Q: What does HISS give for hydrogen-occupied oxygen vacancy (one H) in a-In-Ga-Zn-O, metal atomic ratio In:Ga:Zn = 1:4:1 (remark: a learned potential made the glass; not checked against measurements)?
A: The standard deviation over sites of the reaction energy per H for filling the vacancy from H2 gas, charge state 0 empty and +1 filled, Fermi level at the CBM is 0.45 eV and the standard deviation over sites of the reaction energy per H for filling the vacancy from H2 gas, charge state +2 empty and +1 filled, Fermi level at the CBM is 0.46 eV.

Task: estimate the HSE06 (relaxed in HSE06) result for an O vacancy occupied by two H in amorphous In-Ga-Zn oxide with In:Ga:Zn = 5:1:6 (remark: a learned potential made the glass; not checked against measurements).
Answer: standard deviation over sites of the reaction energy per H for filling the vacancy from H2 gas, charge state 0 empty and 0 filled, Fermi level at the CBM 0.20 eV and standard deviation over sites of the reaction energy per H for filling the vacancy from H2 gas, charge state +2 empty and 0 filled, Fermi level at the CBM 0.17 eV

Task: estimate the HSE06 hybrid DFT result for a single H atom trapped in an O vacancy in low-density amorphous InGaZnO4 (4.75 g cm⁻³) (remark: a learned potential made the glass; not checked against measurements).
Answer: standard deviation over sites of the reaction energy per H for filling the vacancy from H2 gas, charge state 0 empty and +1 filled, Fermi level at the CBM 0.47 eV and standard deviation over sites of the reaction energy per H for filling the vacancy from H2 gas, charge state +2 empty and +1 filled, Fermi level at the CBM 0.44 eV